formula, space group, system, method, remark, result
a-HfO2 with an OH site density of 6.7 sites/nm², -, "reaction O-H* + Hf(NMe2)4 → O-Hf(NMe2)3* + HNMe2 (Hf(NMe2)4 = tetrakis(dimethylamido)hafnium) at a full inhibitor layer of chlorotrimethylsilane (bound by SiMe3Cl + H* → SiC3H9* + HCl; 2.5 per nm²), less one molecule per cell,, cell footprint 1.19 nm²", r2SCAN+rVV10, "not checked against measurements; from a constrained structure, not a true saddle; one patch of a glass that a learned potential made", "ΔE‡ relative to the separated reactants -1.21 eV; ETS(inhibited) − ETS(uninhibited), each at its best site 0.85 eV"
PH3 adsorbed on bare C54-TiSi2(001), -, "coverage 0.64 per nm², intact", rev-vdW-DF2, "not checked against measurements; the thin slab distorts; the surface is metastable, as it has a lower form; at best metastable, as a reacted form is lower in r2SCAN+rVV10", "energy of adsorption, negative when adsorption is favorable -1.09 eV"
amorphous Ga2O3, -, "O atom (bonded to 4 Ga; 3.74 Å from the defect) at an O vacancy holding two H (charge +2; as one H on metal and a hydroxyl; the missing O was bonded to 3 Ga; nearest metals Ga at 1.8 Å, Ga at 1.8 Å, Ga at 2.6 Å, Ga at 3.1 Å and Ga at 3.5 Å)", HSE06 on r2SCAN geometries, "such values missed their lab check; a learned potential made the glass; the sign means little, as η is near 1", ¹⁷O C_Q 2.86 MHz
gas-phase reaction SnMe3(NHMe) → SnMe3 + NHMe, -, -, a collision-limit estimate on ωB97M-V//PBE0-D3(BJ), not checked against measurements, upper bound on log10(k∞/s⁻¹) at 200 °C -13.3; upper bound on log10(k∞/s⁻¹) at 300 °C -7.8; upper bound on log10(k∞/s⁻¹) at 400 °C -3.9
reaction SiH4* → SiH3* + H* on Si-terminated tetragonal MoSi2(112) precovered with 4.0 N(CH3)2 per nm², -, 1.24 nm² of surface per periodic cell, RPBE//rev-vdW-DF2, an adsorbed state may be short-lived; the saddle has no imaginary mode on a rigid slab, reverse activation barrier from the separately adsorbed products 1.42 eV
neutral H atom interacting with a neutral Cd atom in vacuum, -, "lowest state found, referenced to the free atoms", scalar-relativistic Hartree-Fock, not checked against measurements, energy relative to the separated atoms at R = 1.2 Å 2.896 eV; energy relative to the separated atoms at R = 1.3 Å 1.386 eV; energy relative to the separated atoms at R = 1.4 Å 0.425 eV; energy relative to the separated atoms at R = 1.5 Å -0.159 eV
"initially bare NiSi(010), in the setting Pnma, whose b is the shortest axis, after adsorbing 10.6 F per nm²", -, 1.13 nm² cell, r2SCAN+rVV10, "a rebuilt layer, which a real surface needn't reach; the starting surface has a lower form", work function 6.41 eV; Δφ vs. the unmodified surface 1.62 eV
"methyl-terminated amorphous SiO2 with residual OH (2.8 Si-CH3 and 1.4 OH per nm²), a model of SiOCH", -, "reaction O-H* + RuCp2 → O-Ru(C5H5)* + CpH (RuCp2 = bis(cyclopentadienyl)ruthenium), 1.45 nm² periodic slab, gas held at 10 Pa", transition-state theory on ωB97M-V//r2SCAN+rVV10, r2SCAN+rVV10 missed its lab check on sticking probabilities; a lower path may exist; one patch of a glass that a learned potential made; the slab may have a lower form, "Arrhenius activation energy Ea with the adsorbed state as initial state, T = 250 °C 2.31 eV; log10 of the rate constant from the adsorbed state in s⁻¹ at 250 °C -10.1; log10(k_rev/s⁻¹) at 250 °C 5.9; log10 of the reaction probability at 250 °C -20.0"
carbon-bridged OSG (SiCOH) with bridging CH2:O = 1:3 (model Si32C16O48H32), -, "reaction Si-C + H2O → Si-OH + H-C of one molecule with one Si-C bond, one bond chosen as representative, 1.87 Å long, coordination 2 O + 2 C at the attacked Si and 2 H + 2 Si at the leaving C, angles to the bond at that C 108°, 108°, 120°", PBE0-D3(BJ) on r2SCAN+rVV10 geometries, the glass is a bond-switching model, calculated electronic gap of the cell at k = 0 before the gas molecule enters 7.01 eV; calculated Γ-point band gap of the supercell in the pre-reaction complex 7.05 eV; calculated zone-centre energy gap of the cell at the reaction's saddle point 6.94 eV; calculated zone-centre energy gap of the cell at the product geometry 6.92 eV
amorphous form of InGaZnO4, -, "In atom (neighbours O at 2.05, 2.05, 2.06, 2.18 and 2.34 Å; nearest metal Ga at 3.10 Å; 2.48 Å from the defect) at an O vacancy holding one H (charge 0; as H on metal; the missing O was bonded to 2 In and 1 Ga; nearest metals Ga at 2.1 Å, Ga at 2.3 Å, In at 2.5 Å, In at 2.7 Å and In at 3.4 Å)", r²SCAN, not checked against measurements; a learned potential made the glass; it may ionize in a larger cell; this method's Ga and In couplings were 30 to 70% too small in two measured radicals; the isotropic part lacks core polarization; this form is never the stable one in HSE06, ¹¹⁵In Fermi contact hyperfine coupling 117 MHz; principal ¹¹⁵In hyperfine coupling constant of least magnitude 115 MHz; second-strongest principal hyperfine coupling to the indium-115 nucleus 115 MHz; ¹¹⁵In hyperfine interaction along the principal axis of strongest coupling 122 MHz
electron-capture-induced dissociation of vapor-phase Fe(C6H6) into C6H6 and Fe⁻, -, -, r2SCAN-D4//ωB97X-D3(BJ), not checked against measurements, thermodynamic energy threshold E_thr at 0 K 0.75 eV
the gas-phase dissociation dmap⁻ → (CH3)2NCH2CHCH3⁻ + O, -, parent molecule: 1-dimethylamino-2-propoxyl radical, ωB97M-V//ωB97X-D3(BJ), not checked against measurements, D(0 K) 5.80 eV
Ni adatom on Si-terminated fluorite NiSi2(111), -, "most stable termination, unreconstructed", r²SCAN, not checked against measurements; a lower path may exist; this ideal face wouldn't be stable in equilibrium, Vineyard pre-exponential factor 14 THz; magnitude of the imaginary frequency along the reaction coordinate at the barrier top 1.9 THz
GaAl7N8, Cm, "Cr on Al's site, an ordered alloy, on the 4b site with 4 N neighbours at a mean 1.89 Å", HSE06, this method missed its lab check on levels, emission FWHM at 300 K for electron capture in charge state +1 0.69 eV
5-coordinated surface site of GaF3 (01-12), -, "reaction Ga* + 3 F* + HCOOH(g) → Ga vacancy + GaF2(HCOO)(g) + HF(g) at a top Ga atom (originally bonded to 5 F), simulation cell with a 2.01 nm² cross-section parallel to the surface", RPBE//r2SCAN+rVV10, r2SCAN+rVV10 missed its lab check on which materials etch, ΔE_rxn per atom removed (overall reaction) 2.02 eV
Ru(0001) slab carrying a complete H adlayer in the fcc hollows, -, "reaction aniline → NHPh* + H* (by N-H scission), 1.01 nm² periodic slab, gas held at 10 Pa", transition-state theory on rev-vdW-DF2//r2SCAN+rVV10, this method missed its lab check on sticking probabilities; assumes that the H is carried off, "log10 of the net rate per site in s⁻¹ at 150 °C, ignoring competing reactions -14.2; log10 of the net rate per site in s⁻¹ at 250 °C, ignoring competing reactions -11.6; log10 of the net rate per site in s⁻¹ at 350 °C, ignoring competing reactions -9.8; log10 of the net rate per site in s⁻¹ at 450 °C, ignoring competing reactions -8.5"
F-covered amorphous Al2O3 (7.2 F atoms/nm²), -, "reaction Al* + 3 F* + CO(g) → Al vacancy + AlF3(CO)(g) at a top Al atom (originally bonded to 2 O and 2 F), simulation cell with a 1.11 nm² cross-section parallel to the surface", r2SCAN+rVV10, "not checked against measurements; one patch of a glass that a learned potential made; the surface is metastable, as it has a lower form", ΔE_rxn per atom removed (overall reaction) 2.58 eV
neutral Mg atom interacting with a neutral Nb atom in vacuum, -, "lowest-energy state found, classical scattering from the repulsive branch, as a function of c.m. collision energy", scalar-relativistic CCSD(T), not checked against measurements, momentum-transfer cross section at 100 eV 3.71 Å²
amorphous In-Ga-Zn oxide (In:Ga:Zn = 3:1:1), -, nearest metal to an H on metal at an O vacancy holding one H (charge +1), r2SCAN ΔSCF, not checked against measurements; a learned potential made the glass, 1σ width of the Ga 2p core-level shift (CLS) distribution for the 4 sites where that species is Ga 0.24 eV
zincblende GaN with 12.5% Ti and 4.17% charge-compensating vacancies on the cation sublattice, -, "unstressed, disorder represented by a single Ga40Ti6N48 quasirandom cell", LDA, not checked against measurements, cell length a 4.470 Å
gas-phase formation of MoH(O)2F and Al(CH3)2F from MoO2F2 and AlH(CH3)2 via ligand exchange, -, -, PBE0-D3(BJ)//ωB97X-D3(BJ), not checked against measurements, enthalpy change from reactants to products at 298 K -66.3 kJ mol⁻¹
HNMe2 adsorbed on bare NiAl(110), -, "coverage 1.08 per nm², intact", r2SCAN+rVV10, -, "Bader charge on the adsorbate (net, positive for electron loss) -0.08 e; change in work function on adsorption (ΔΦ) -1.23 eV"
O vacancy near the interface of La-doped HfO2/SiO2 on Si(001), -, "4.8 Å into the amorphous HfO2 from interface 2, the first interface of SiO2 with HfO2, total charge +1, reaction: H in the O vacancy → the vacancy + H on a nearby anion", HISS + transition-state theory with a kT/h prefactor, one path at one site in one model; not checked against measurements, log10 of the ZPE-corrected forward rate constant in s⁻¹ at 125 °C -24.5; log10 of the ZPE-corrected forward rate constant in s⁻¹ at 400 °C -9.0
amorphous In-Ga-Zn oxide (In:Ga:Zn = 10:1:1), -, "Ga atom (bonded to 4 O at 1.82 to 1.84 Å), defect-free, quenched sample 1", r²SCAN, such values missed their lab check; a learned potential made the glass, ⁷¹Ga quadrupolar coupling constant C_Q -11.7 MHz; EFG asymmetry parameter η 0.53
amorphous In-Ga-Zn oxide (In:Ga:Zn = 1:1:2), -, "O atom (neighbours Ga at 1.82 Å (which has 3 O), Zn at 1.92 Å (4 O), In at 2.14 Å (6 O); 2.72 Å from the defect) at an O vacancy (charge +1; the missing O was bonded to 1 Ga and 3 Zn; nearest metals Ga at 1.6 Å, Zn at 2.0 Å, Zn at 2.1 Å, Zn at 2.3 Å and Zn at 3.3 Å)", HSE06 on r2SCAN geometries, not checked against measurements; a learned potential made the glass; this form is never the stable one in HSE06, isotropic hyperfine interaction constant of the ¹⁷O nucleus -38.4 MHz; smallest-magnitude principal value of the ¹⁷O hyperfine tensor -26.4 MHz; principal ¹⁷O hyperfine coupling constant of intermediate magnitude -26.6 MHz; ¹⁷O hyperfine tensor eigenvalue of greatest magnitude -62.2 MHz
alpha-AlF3, R-3c, interstitial C, DD-RSH-CAM, the guest may have taken a host atom's site, dNN(C–F) at q = +4 1.28 Å
an O vacancy in amorphous In-Ga oxide (In:Ga = 2:1), -, 180-atom sample no. 5, HSE06 + transition-state theory with r2SCAN prefactors, a learned potential made the glass; not checked against measurements; corrected for the glass's own relaxation, log10 diffusion coefficient (cm²/s) of the defect with charge +2 at T = 100 °C -16.9; log10 diffusion coefficient (cm²/s) of the defect with charge +2 at T = 200 °C -13.8; log10 diffusion coefficient (cm²/s) of the defect with charge +2 at T = 300 °C -11.7; log10 diffusion coefficient (cm²/s) of the defect with charge +2 at T = 400 °C -10.3
gas-phase NO⁺ formation via e⁻ + Ir(CO)3(NO) → Ir(CO)3 + NO⁺ + 2e⁻, -, -, ωB97M-V//ωB97X-D3(BJ), not checked against measurements; far from the other functionals, thermodynamic energy threshold E_thr at 0 K 11.08 eV
reaction [CaCl(H2O)6]⁺ ⇌ [CaCl(OH)(H2O)4] + H2O + H⁺ in aqueous solution, -, -, PBE0-D3(BJ)/SMD//B3LYP-D4 with 12 explicit outer waters, the same calculation in ωB97M-V/SMD missed its lab check; the method's mean absolute error on like measurements is 2.2 log units; a species may have a lower form, pKa value at 25 °C 9.6
cobalt disilicide, Fm-3m, "suspended (111)-oriented film, 1.84 nm in thickness,, atomic layers: 18, termination: Si on Co (both faces), unrelaxed first interlayer spacing: 0.77 Å, temperature: 300 K, current direction: [10-1]", PBEsol on rescaled r2SCAN geometries, not checked against measurements, Sharvin conductance per unit width with EF shifted by -0.2 eV 19.3 G₀/nm; Sharvin conductance per unit width with EF shifted by -0.1 eV 19.8 G₀/nm; Sharvin conductance per unit width with EF shifted by +0.1 eV 18.1 G₀/nm; Sharvin conductance per unit width with EF shifted by +0.2 eV 15.1 G₀/nm
C, Fd-3m, "Cu on C's site, charge 0, spin 3/2, about Td symmetry, nucleus: Cu with 4 C at 1.79 Å, part of the defect and with the most spin", r2SCAN on HSE06 geometries, "transition-metal guests' couplings missed their lab check; the orbital term is left out, and may be large", ⁶³Cu anisotropic HFCC T with A∥ = A_iso + 2T 0.00 MHz
Ru_3/ML-MoS2 (ML = monolayer), -, lowest-energy non-flat-lying structure, r2SCAN+rVV10, -, "minimum Ru-Ru interatomic distance in the cluster 2.41 Å; nearest-neighbour distance to surface S 2.15 Å; sum of the Bader charges of the cluster atoms 0.66 e; Hirshfeld-partitioned net spin moment on the supported cluster 3.5 μB; metal–support adhesion energy of the whole cluster, with the free cluster held in its adsorbed shape (positive if bound) 4.39 eV"